DFT results

beta-quartz germanium dioxide was studied in PBE+D3(BJ), where its E − E(Ima2) equals 44.09 meV atom⁻¹.

Within r2SCAN, stishovite (silica) (P42/mnm, No. 136) (remark: doubtful: it includes the strain energy of another functional's geometry) is found to have an E − E(Ima2) of 122.5 meV atom⁻¹.